Simulation summary

Formula & Case & Functional & Remark & 0/-1 trap level above the Si$_{0.75}$Ge$_{0.25}$ valence band edge [eV] \\
\hline
Si dangling bond with three Si back-bonds near the SiO$_2$/Si$_{0.75}$Ge$_{0.25}$(001) interface, the Si$_{0.75}$Ge$_{0.25}$ strained to Si & d$_{int}$ = 0.8 Å (in Si$_{0.75}$Ge$_{0.25}$, from interface #2) & TASK & one site in one model; the same calculation in HSE06 failed its lab check on Si and SiC & 0.53 \\